First-principles data

r2SCAN meta-GGA gives a (100)-cut slab of FeIr$_{2}$Pt (approximately 8 Å thick, with Mn on the outermost Fe sites) a workfunction of 5.08 eV.

r2SCAN meta-GGA predicts that the (001) surface of Pd$_{2}$Ni (I4/mmm, #139) (10.9 Å thick layer) has a DOS near E$_{F}$ (about ±0.2 eV) of 1.031 states/eV per atom, a near-E$_{F}$ spin polarization of -70.60 % and a highest spin moment of any atom of 1.035 Bohr magnetons.